Calculated properties

Mn₆TeO₁₂ [R3̄] was studied in HSE06, where its theoretical least direct gap equals 3.21 eV.